Computed values

[PET-OMat-S (machine-learned potential)] tetragonal W2IrPt (P4/mmm): polycrystalline shear modulus in the Voigt-Reuss-Hill approximation = 161.1 GPa, Young's modulus (Voigt–Reuss–Hill average) = 409.6 GPa, structural energy difference relative to the Pmm2 form = 32.73 meV per atom, ν (Hill average) = 0.271, polycrystalline P-wave velocity = 5.019 km s⁻¹, speed of sound (shear waves, polycrystal) = 2.812 km s⁻¹
[EAM (force field)] tetragonal Ti8Ni2AgPd (I4/mmm): polycrystalline shear modulus in the Voigt-Reuss-Hill approximation = 34.28 GPa, Young's modulus (Voigt–Reuss–Hill average) = 93.22 GPa, highest phonon frequency at q = 0 for the cell used in the calculation = 292.4 cm-1, mixing enthalpy with respect to P4/mmm Ti4NiPd and P4/mmm Ti4NiAg = 4.714 meV per atom, ν (Hill average) = 0.360, polycrystalline P-wave velocity = 5.098 km s⁻¹
[PET-OMAD-S (machine-learned potential)] tetragonal GaB4As4Sb (I-4): polycrystalline shear modulus in the Voigt-Reuss-Hill approximation = 80.73 GPa, Young's modulus (Voigt–Reuss–Hill average) = 194.8 GPa, elastic tensor component C11 = 204.7 GPa, elastic tensor component C12 = 55.30 GPa, elastic tensor component C13 = 70.61 GPa, elastic tensor component C33 = 194.2 GPa
[MACE-MPA-0 (machine-learned potential)] Zr8AsP3 (I4mm): polycrystalline shear modulus in the Voigt-Reuss-Hill approximation = 72.09 GPa, Young's modulus (Voigt–Reuss–Hill average) = 189.1 GPa, highest phonon frequency at q = 0 for the cell used in the calculation = 317.9 cm-1, mixing enthalpy with respect to P4/nmm Zr2As and P4/nmm Zr2P = 7.977 meV per atom, ν (Hill average) = 0.312, polycrystalline P-wave velocity = 6.234 km s⁻¹
[PET-OMat-S (machine-learned potential)] monoclinic Cu2CdSiSe3Te (Cm): polycrystalline shear modulus in the Voigt-Reuss-Hill approximation = 22.43 GPa, Young's modulus (Voigt–Reuss–Hill average) = 59.32 GPa, ν (Hill average) = 0.323, polycrystalline P-wave velocity = 3.989 km s⁻¹, speed of sound (shear waves, polycrystal) = 2.042 km s⁻¹, θD^el = 234.8 K
[SevenNet-0+D3(BJ) (machine-learned potential)] monoclinic BeCuGaSe3 (Cm): polycrystalline shear modulus in the Voigt-Reuss-Hill approximation = 27.62 GPa, Young's modulus (Voigt–Reuss–Hill average) = 73.44 GPa, ν (Hill average) = 0.329, polycrystalline P-wave velocity = 4.543 km s⁻¹, speed of sound (shear waves, polycrystal) = 2.292 km s⁻¹, θD^el = 282.1 K
[MACE-MPA-0 (machine-learned potential)] hexagonal Zr3PtCu2Al3 (P-62m): polycrystalline shear modulus in the Voigt-Reuss-Hill approximation = 54.58 GPa, Young's modulus (Voigt–Reuss–Hill average) = 141.3 GPa, elastic tensor component C11 = 172.7 GPa, elastic tensor component C12 = 69.43 GPa, elastic tensor component C13 = 95.67 GPa, elastic tensor component C33 = 169.2 GPa
[GFN1-xTB (tight binding)] In2GaAl2P5 (I-4m2): polycrystalline shear modulus in the Voigt-Reuss-Hill approximation = 31.25 GPa, Young's modulus (Voigt–Reuss–Hill average) = 81.77 GPa, elastic tensor component C11 = 120.8 GPa, elastic tensor component C12 = 37.13 GPa, elastic tensor component C13 = 57.06 GPa, elastic tensor component C33 = 95.72 GPa
[PET-OMAD-S (machine-learned potential)] orthorhombic BaCaPd2Al4 (Amm2): polycrystalline shear modulus in the Voigt-Reuss-Hill approximation = 31.34 GPa, Young's modulus (Voigt–Reuss–Hill average) = 78.44 GPa, ν (Hill average) = 0.252, polycrystalline P-wave velocity = 4.469 km s⁻¹, speed of sound (shear waves, polycrystal) = 2.575 km s⁻¹, θD^el = 304.4 K
[SevenNet-l3i5 (machine-learned potential)] tetragonal Ta4WRu3 (I4/mmm): polycrystalline shear modulus in the Voigt-Reuss-Hill approximation = 34.40 GPa, Young's modulus (Voigt–Reuss–Hill average) = 98.39 GPa, elastic tensor component C11 = 300.1 GPa, elastic tensor component C12 = 171.8 GPa, elastic tensor component C13 = 223.9 GPa, elastic tensor component C33 = 269.5 GPa
[HISS] tetragonal NaBVO4 (I-4): polycrystalline shear modulus in the Voigt-Reuss-Hill approximation = 37.41 GPa, Young's modulus (Voigt–Reuss–Hill average) = 97.04 GPa, elastic tensor component C11 = 135.8 GPa, elastic tensor component C12 = 44.08 GPa, elastic tensor component C13 = 54.75 GPa, elastic tensor component C33 = 139.4 GPa
[PBEsol] K2PtCl6-type Rb2TiCl6: polycrystalline shear modulus in the Voigt-Reuss-Hill approximation = 7.45 GPa, Young's modulus (Voigt–Reuss–Hill average) = 18.98 GPa, elastic tensor component C11 = 21.06 GPa, elastic tensor component C12 = 10.41 GPa, elastic tensor component C44 = 9.34 GPa
[PBEsol] trigonal YInN2 (P3m1): polycrystalline shear modulus in the Voigt-Reuss-Hill approximation = 35.07 GPa, Young's modulus (Voigt–Reuss–Hill average) = 95.35 GPa, elastic tensor component C11 = 191.7 GPa, elastic tensor component C12 = 108.3 GPa, elastic tensor component C13 = 99.36 GPa
[vdW-DF2] CuAu-ordered CuInS2 (P-4m2): polycrystalline shear modulus in the Voigt-Reuss-Hill approximation = 21.93 GPa, Young's modulus (Voigt–Reuss–Hill average) = 57.57 GPa, structural energy difference relative to the I-42d form = 1.73 meV per atom, ν (Hill average) = 0.313, polycrystalline P-wave velocity = 4.361 km s⁻¹, speed of sound (shear waves, polycrystal) = 2.277 km s⁻¹
[PBEsol] orthorhombic GaAl2Bi3 (Imm2): polycrystalline shear modulus in the Voigt-Reuss-Hill approximation = 21.50 GPa, Young's modulus (Voigt–Reuss–Hill average) = 55.22 GPa, ν (Hill average) = 0.284, polycrystalline P-wave velocity = 3.311 km s⁻¹, speed of sound (shear waves, polycrystal) = 1.817 km s⁻¹, θD^el = 190.2 K
[MACE-MPA-0+D3(BJ) (machine-learned potential)] LiYTe2 (I41/amd): polycrystalline shear modulus in the Voigt-Reuss-Hill approximation = 26.58 GPa, Young's modulus (Voigt–Reuss–Hill average) = 64.85 GPa, elastic tensor component C11 = 112.8 GPa, elastic tensor component C12 = 14.00 GPa, elastic tensor component C13 = 11.54 GPa, elastic tensor component C33 = 61.47 GPa